Computed values

r2SCAN shifted to the HSE06 gap gives RbNa<sub>2</sub>NpO<sub>5</sub> (space group Immm, no. 71) an index of refraction along a at a wavelength of 589 nm of 1.91, a refractive index n along [010] at λ = 589 nm of 1.94 and a real part of the refractive index for E ∥ c at 589 nm of 1.95. r2SCAN meta-GGA predicts that Y<sub>2</sub>FeRh<sub>4</sub>B<sub>4</sub> (space group Fmmm, no. 69) has a Re ε<sub>r</sub> at 633 nm wavelength of 4.5 and an imaginary part of the dielectric function at 633 nm of 23.